Computed values

Zr_Ni at the Σ3 (112)[1-10] STGB in CsCl-type NiAl, A = 0.80 nm² per solute by DFT (PBEsol) (remark: not checked against measurements) => minimum segregation energy over all sites, relative to a substitutional site in bulk NiAl (negative if bound) -0.93 eV